tetragonal Ti<sub>2</sub>Pd<sub>2</sub>InSb (I-42d) by HSE06 => theoretical band gap E<sub>g</sub> 0.73 eV
tetragonal Na<sub>2</sub>CuAsS<sub>4</sub> (I-4) by HSE06 => theoretical band gap E<sub>g</sub> 2.39 eV
monoclinic Zr<sub>3</sub>Ni<sub>2</sub>Rh<sub>2</sub>As<sub>4</sub> (Pm) by HSE06 => theoretical band gap E<sub>g</sub> 0.00 eV
tetragonal NaBaClF<sub>2</sub> (P4mm) by HSE06 => theoretical band gap E<sub>g</sub> 7.01 eV